{"compound": "Pb2Mg2SeTe3", "space_group": "P-4m2", "method": "LAK", "hole mass (harmonic mean over directions) [m_e]": 0.691}